Calculated properties

1. Co2NiSi [F-43m, cubic]: r2SCAN maximum local magnetic moment 1.67 Bohr magnetons, saturation magnetisation μ_0M_s 0.97 T, magnitude of the spin polarization at the Fermi level 26 %